Calculated properties

Ir(CH2CH)(C2H4) adsorbed on Ir(100) | r2SCAN+rVV10//rev-vdW-DF2 (remark: the same calculation in rev-vdW-DF2 missed its lab check) | formation energy (against Ir(s), CH4(g) and H2(g)): 2.51 eV